Simulation summary

corundum-type O3V2 [R-3c], ε_[0001] = +1.6%, uniaxial
functional: SevenNet-0 (machine-learned potential)
remark: without LO-TO splitting
highest phonon wavenumber at q = 0 (without LO–TO splitting): 605 cm^-1

AgCdCuS4Sn [I-4]
functional: GAM
remark: without LO-TO splitting
highest phonon wavenumber at q = 0 (without LO–TO splitting): 309 cm^-1